Computed values

Within DFT-r2SCAN, Ta₄CuGe (P4/mcc, tetragonal) is found to have a reflectance at a wavelength of 450 nm of 52 %, a reflectance at a wavelength of 550 nm of 54 %, a reflectance at a wavelength of 633 nm of 53 % and a reflectance at a wavelength of 650 nm of 53 %. Within r2SCAN+U+rVV10, LiTlMoBr₆ (P3̄, trigonal) is found to have an E_form of -1.0 eV per atom. delafossite AgFeO2 (R-3m) was studied in DFT-HSE06, where its maximum magnitude of the atomic-sphere moment μ(Fe) equals 4.05 μ_B and its maximum magnitude of the atomic-sphere moment μ(O) equals 0.28 μ_B. ZrAuAl (P63mc) was studied in DFT-r2SCAN, where its absorption cross section per unit volume of a small sphere in water from 400 to 700 nm equals 13 μm²/μm³ and its absorption cross section per unit volume of a small sphere in water from 700 to 1350 nm equals 3.5 μm²/μm³.